Simulation summary

Al₂Au₃PdZr₂ [P3m1]; r²SCAN; ρ: 10.70 g/cm3; avg. NN distance rNN: 2.691 angstrom; a-axis lattice constant: 4.405 angstrom; c: 8.620 angstrom; average of the 11 shortest interatomic distances from the Au site: 2.852 angstrom
body-centered cubic La; GGA-PBEsol; electronic density of states near the Fermi level (within about 0.2 eV): 2.883 states/eV per atom; average electron speed at the Fermi level: 2.968 10⁵ m/s